Calculated properties

| Compound | Case | Theory | Remark | Desorption energy of the etch product [eV] |
|---|---|---|---|---|
| (011̄2) InF₃ surface | reaction In(OiPr)3* → In vacancy + In(OiPr)3(g) at a top In atom (originally bonded to 6 F), 1.17 nm² cell | rev-vdW-DF2//r2SCAN+rVV10 | not checked against measurements; a state may be metastable | 4.29 |
| (001) SnF₄ surface | reaction Sn(SCH3)2* + 2 F* → Sn vacancy + SnF2(SCH3)2(g) at a top Sn atom (originally bonded to 6 F), 1.65 nm² cell | HSE06-D3(BJ)//r2SCAN+rVV10 | not checked against measurements; a state may be metastable | 3.81 |
| bare bixbyite Y2O3(111) | reaction YCl3(NH3)2* + 3 H* (on O) → Y vacancy holding 3 H + YCl3(NH3)2(g) at a top Y atom (originally bonded to 5 O), 1.94 nm² cell | rev-vdW-DF2//r2SCAN+rVV10 | not checked against measurements; a state may be metastable | 5.20 |
| m-HfO₂(1̄11) chlorinated to 9.2 Cl per nm² | reaction Hf(OH)* + 3 Cl* → Hf vacancy + HfCl3(OH)(g) at a top Hf atom (originally bonded to 4 O and 3 Cl), 1.31 nm² cell | r2SCAN+rVV10 | not checked against measurements; a state may be metastable; includes the strain of a crowded layer; may include a rearrangement of the surface | 2.83 |
| LiF(100) | reaction Li(tfac)* → Li vacancy + Li(tfac)(g) (tfac = trifluoroacetylacetonate) at a top Li atom (originally bonded to 5 F), 1.18 nm² cell | rev-vdW-DF2//r2SCAN+rVV10 | not checked against measurements | 2.10 |
| α-Al₂O₃(0001) slab with a fluorinated surface holding 15.3 F per nm² | reaction Al(CH3COO)2* + F* → Al vacancy + AlF(CH3COO)2(g) at a top Al atom (originally bonded to 3 O and 3 F), 1.37 nm² cell | ωB97M-V//r2SCAN+rVV10 | not checked against measurements | 3.06 |
| clean (100) surface of NiO | reaction NiCl2(NH3)2* + 2 H* (on O) → Ni vacancy holding 2 H + NiCl2(NH3)2(g) at a top Ni atom (originally bonded to 5 O), 1.38 nm² cell | RPBE//r2SCAN+rVV10 | not checked against measurements; another spin state is close in energy | 0.05 |
| ZnF₂ (110) with one ZnF₂ unit added | reaction Zn(OCH3)2* → Zn(OCH3)2(g) at the added Zn atom (originally bonded to 5 F), 1.65 nm² cell | rev-vdW-DF2//r2SCAN+rVV10 | not checked against measurements | 2.36 |
| α-AlF₃(112̄0) slab | reaction Al(C2H5)2* + F* → Al vacancy + AlF(C2H5)2(g) at a top Al atom (originally bonded to 5 F), 1.39 nm² cell | HSE06-D3(BJ)//r2SCAN+rVV10 | not checked against measurements; a state may be metastable | 2.61 |
| fluorinated monoclinic ZrO2(-111), with 18.0 F per nm² | reaction Zr(CH3COO)4* → Zr vacancy + Zr(CH3COO)4(g) at a top Zr atom (originally bonded to 6 F; already out on the surface, 6.4 Å from its lattice site), in a rebuilt form of the surface, 1.33 nm² cell | HSE06-D3(BJ)//r2SCAN+rVV10 | not checked against measurements; includes a rearrangement of the surface; the surface has many rebuilt forms, and lower ones may exist; the surface is metastable, as it has a lower form | 4.42 |
| YF₃ (010) with one YF₃ unit added | reaction YCl* + 2 F* → YF2Cl(g) at the added Y atom (originally bonded to 6 F), 1.66 nm² cell | r2SCAN+rVV10 | not checked against measurements | 3.46 |
| amorphous ZrF₄ | reaction Zr(acac)4* → Zr vacancy + Zr(acac)4(g) at a top Zr atom (originally bonded to 6 F), 1.39 nm² cell | rev-vdW-DF2//r2SCAN+rVV10 | not checked against measurements; a state may be metastable; crowded by its periodic images; one site of one small amorphous model | 1.98 |
| fluorinated (110) surface of rutile SnO₂ bearing 9.3 F atoms per nm² | reaction SnI* + 3 F* → Sn vacancy + SnF3I(g) at a top Sn atom (originally bonded to 5 O and 1 F), 1.29 nm² cell | RPBE//r2SCAN+rVV10 | not checked against measurements; sensitive to the slab's thickness | 2.16 |
| (110) NiF₂ surface | reaction Ni(Me2amd)2* → Ni vacancy + Ni(Me2amd)2(g) (Me2amd = N,N'-dimethylacetamidinate) at a top Ni atom (originally bonded to 5 F), 1.20 nm² cell | RPBE//r2SCAN+rVV10 | not checked against measurements; crowded by its periodic images | -0.16 |
| (101̄0) LaCl₃ surface | reaction La(Me2amd)2* + Cl* → La vacancy + LaCl(Me2amd)2(g) (Me2amd = N,N'-dimethylacetamidinate) at a top La atom (originally bonded to 8 Cl), 1.96 nm² cell | r2SCAN+rVV10 | not checked against measurements | 4.63 |
| β-ZrF₄ (1̄11) facet | reaction Zr(Me2amd)2* + 2 F* → Zr vacancy + ZrF2(Me2amd)2(g) (Me2amd = N,N'-dimethylacetamidinate) at a top Zr atom (originally bonded to 6 F), 1.80 nm² cell | rev-vdW-DF2//r2SCAN+rVV10 | not checked against measurements | 1.90 |
| GaF₃(011̄2) (5-fold-coordinated site) | reaction Ga(acnac)2* + F* → Ga vacancy + GaF(acnac)2(g) (acnac = 4-iminopent-2-en-2-olate) at a top Ga atom (originally bonded to 5 F), 2.01 nm² cell | r2SCAN+rVV10 | not checked against measurements; a state may be metastable | 4.54 |
| α-PdCl₂(110) slab | reaction Pd(NMe3)* + 2 Cl* → Pd vacancy + PdCl2(NMe3)(g) at a top Pd atom (originally bonded to 4 Cl), 1.55 nm² cell | RPBE//r2SCAN+rVV10 | not checked against measurements; a state may be metastable | 1.13 |
| ScF₃(100) (5-fold-coordinated site) | reaction Sc(tfac)* + 2 F* → Sc vacancy + ScF2(tfac)(g) (tfac = trifluoroacetylacetonate) at a top Sc atom (originally bonded to 5 F), 1.62 nm² cell | RPBE//r2SCAN+rVV10 | not checked against measurements; includes a rearrangement of the surface; the vacancy's form may be peculiar to r2SCAN+rVV10 | 3.90 |
| CuCl(110) | reaction Cu(NH3)2* + Cl* → Cu vacancy + CuCl(NH3)2(g) at a top Cu atom (originally bonded to 3 Cl), 1.60 nm² cell | ωB97M-V//r2SCAN+rVV10 | not checked against measurements; a state is an ion pair, not a neutral adsorbed molecule; the whole slab distorted, so it may not be the real surface | 2.48 |